compound & space group & case & theory & remark & ionization potential [eV] & experiment \\
\hline
CdO (110) & F-43m & 9.0 Å film & PBEsol & - & 5.71 & - \\
ordered WS1.5Se0.5 & Pm & 2D form, 2 layers & PBE & doubtful & 4.76 & - \\
BiBaO2Cl (100) & Cmcm & 8.7 Å film & PBE & - & 4.50 & - \\
ZnLiSb (11-20) & P6_3mc & 8.7 Å film & PBE & - & 3.94 & - \\
BaGeF6 (11-20) & R-3m & 7.5 Å film & PBE+D3 & - & 9.08 & - \\
wurtzite InP (10-10) & P6_3mc & 3.6 Å film & PBE & - & 5.31 & InP (F-43m): ionisation energy = 5.7 eV (photoemission threshold) \\
ordered Cd0.5Zn0.5Cl2 & C2/m & 2D form, 1 layer & RPBE+D3 & - & 7.76 & - \\
Cd2SSe & R-3m & (11-20) surface, 4.0 Å film & optB86b-vdW & - & 5.50 & - \\
CrSiTe3 & R-3 & 2D form, 1 layer & LDA & - & 5.19 & - \\
chalcopyrite AlCuS2 (110) & - & 3.8 Å film & PW91+U & - & 6.48 & - \\
ordered AlP0.5As0.5 (11-20) & R3m & 7.9 Å film & PBEsol & - & 5.57 & - \\
zincblende GaSb (110) & F-43m & 6.6 Å film & revPBE & - & 4.54 & ionisation energy = 4.76 eV (single crystal, (110) face, photoelectric threshold) \\
Zn2NCl (010) & Pna2_1 & 10.9 Å film & PBEsol & - & 6.30 & - \\
Al2CS (11-20) & P3m1 & 8.6 Å film & PBE & - & 4.70 & - \\
zincblende CdS (110) & - & 12.6 Å film & HSE06@PBE & - & 6.67 & CdS (phase not stated): ionisation energy = 6.7 eV (single crystal, (110) face, 1x1 surface) \\
1T-HfS2 & P-3m1 & 2D form, 3 layers & r²SCAN+rVV10 & - & 6.65 & - \\